Simulation summary

| Crystal | Space group | Theory | ΔEf [eV per atom] |
|---|---|---|---|
| Hg2SbI2 | #2 | LDA | -0.40 |